Computed values

RbYCu2Sb2 [No. 164] | r2SCAN+rVV10 | absolute value of eQV_zz/h at the antimony nucleus: 111 MHz | highest zero-field quadrupole resonance frequency of the Sb nuclei: 33.4 MHz
YZrZn3 [Cmcm] | DFT (r2SCAN) | elastic tensor component C44: 59.7 GPa | elastic tensor component C55: 64.6 GPa | elastic tensor component C66: 37.0 GPa
PbMnPtO6 [No. 163] | DFT (r2SCAN) | in-plane (ab) electron effective mass: 0.53 m₀ | effective mass of electrons along the crystallographic c axis: 0.29 m₀
Mg2PtAg [No. 47] | DFT (r2SCAN) | formation enthalpy: -0.6 eV per atom
Zr2Ni2Ga [No. 127] | DFT (r2SCAN) | Fermi-level DOS projected onto Zr 4d orbitals (per eV per Zr atom): 0.72 | Fermi-level DOS projected onto Ni 3d orbitals (per eV per Ni atom): 0.33 | Fermi-level DOS projected onto Ga 4s orbitals (per eV per Ga atom): 0.020 | Fermi-level DOS projected onto Ga 4p orbitals (per eV per Ga atom): 0.35
LaPdAu [No. 189] | DFT (r2SCAN) | reflectance dip wavelength: 480 nm | reflectance at the dip minimum: 38 %
WPt3 [No. 139] | DFT (r2SCAN) | electronic DOS at the Fermi energy: 0.67 per eV per atom
HgVBr2 [No. 13] | r2SCAN+U+rVV10 | cell volume per atom: 28 Å³ per atom
Ca3Hf2NbN6 [C2/m] | DFT (r2SCAN) | Re εr at 633 nm wavelength: 5.9 | imaginary part of the dielectric function at 633 nm: 0.32
Ti2Ni2PdPtAl2 [No. 115] | DFT (r2SCAN) | mean net atomic charge of Ti from Bader analysis: 1.50 e | mean net atomic charge of Ni from Bader analysis: -0.94 e | mean net atomic charge of Pd from Bader analysis: -1.92 e | mean net atomic charge of Pt from Bader analysis: -2.50 e | mean net atomic charge of Al from Bader analysis: 1.65 e
Ca2CoRh2Ir2B4 [No. 69] | DFT (r2SCAN) | mean atoms-in-molecules (AIM) basin volume for Ca: 12.2 Å3 | mean atoms-in-molecules (AIM) basin volume for Co: 12.5 Å3 | mean atoms-in-molecules (AIM) basin volume for Rh: 17.0 Å3 | mean atoms-in-molecules (AIM) basin volume for Ir: 18.4 Å3 | mean atoms-in-molecules (AIM) basin volume for B: 9.0 Å3
LaRhF6 [No. 225] | DFT (r2SCAN) | shear modulus G: 28.7 GPa | E: 77.2 GPa | Poisson's ratio: 0.35 | density: 3.73 g/cc | hydrostatic bulk modulus: 83.5 GPa | elastic anisotropy (universal index): 10
ThZr2F12 [No. 12] | DFT (r2SCAN) | principal EFG component Vzz at the Th site: 11.0 ×10²¹ V/m² | asymmetry parameter of the electric field gradient at Th: 0.70 | absolute value of eQV_zz/h at the thorium nucleus: 824 MHz | highest zero-field quadrupole resonance frequency of the Th nuclei: 229 MHz
AgNiS4 [P2/c] | DFT (r2SCAN) | shortest S–S bond length: 2.07 angstrom | closest Ni–S contact distance: 2.18 angstrom | closest Ag–S contact distance: 2.53 angstrom
LiNiPdF6 [No. 102] | r2SCAN+U | convex hull distance ΔE_hull: 23 meV/atom | density: 4.69 g/cc
Sr2AuIn6 [No. 164] | DFT (r2SCAN) | reflectance dip wavelength: 440 nm | reflectance at the dip minimum: 56 %